Simulation summary

## rhombohedral sodium lutetium telluride NaLuTe$_{2}$ (space group R-3m)
r²SCAN+rVV10 results
density: 6.26 g/cm³
energy above competing phases: -108 meV/atom
cohesive energy: 4.17 eV/atom

## triclinic Ba7 Ca8 Ni1 O32 (space group P1)
PBE0 results
density: 4.41 g/cm³
energy above competing phases: 87 meV/atom

## tetragonal tantalum molybdenum antimonide TaMoSb (space group P4/nmm)
r2SCAN results
density: 10.70 g/cm³
energy above competing phases: 165 meV/atom
cohesive energy: 5.39 eV/atom
states at Fermi level: 0.73 per eV per atom

## rhombohedral radium palladium oxide Ra$_{9}$Pd$_{6}$O$_{2}$ (space group R-3)
r2SCAN results
density: 7.91 g/cm³
energy above competing phases: 48 meV/atom
cohesive energy: 3.46 eV/atom
states at Fermi level: 0.52 per eV per atom

## monoclinic bismuth scandium oxide BiScO$_{4}$ (space group P2/c)
r²SCAN+rVV10 results
density: 6.12 g/cm³
cohesive energy: 5.16 eV/atom

## monoclinic cesium bromide Cs$_{12}$Br$_{13}$ (space group C2/m)
r²SCAN+rVV10 results
density: 4.25 g/cm³
energy above competing phases: 23 meV/atom
cohesive energy: 3.10 eV/atom

## cubic potassium bismuth telluride K$_{3}$BiTe$_{3}$ (space group P2$_{1}$3)
r²SCAN+rVV10 results
density: 4.34 g/cm³
energy above competing phases: -13 meV/atom
cohesive energy: 2.78 eV/atom

## tetragonal niobium germanide Nb$_{3}$Ge$_{2}$ (space group P4/mbm)
r2SCAN results
density: 8.42 g/cm³
energy above competing phases: 42 meV/atom
cohesive energy: 5.90 eV/atom
states at Fermi level: 0.61 per eV per atom